Simulation summary

gaseous SnCl2(OiPr), name: dichloro(isopropoxo)tin
functional: ωB97M-V//ωB97X-D3(BJ)
Sn 5s weight in the hole orbital created by vertical ionization: 27 %
Cl 3p weight in the hole orbital created by vertical ionization: 27 %
Sn 5p weight in the hole orbital created by vertical ionization: 23 %
O 2p weight in the hole orbital created by vertical ionization: 15 %
fraction of the vertically ionized orbital outside the occupied free-atom shells: 4 %
rms radius of the hole orbital for vertical ionization: 2.1 Å

gaseous SnF(OH), name: fluoro(hydroxo)tin
functional: ωB97M-V//ωB97X-D3(BJ)
Sn 5s weight in the hole orbital created by vertical ionization: 36 %
O 2p weight in the hole orbital created by vertical ionization: 29 %
Sn 5p weight in the hole orbital created by vertical ionization: 20 %
F 2p weight in the hole orbital created by vertical ionization: 11 %
rms radius of the hole orbital for vertical ionization: 1.8 Å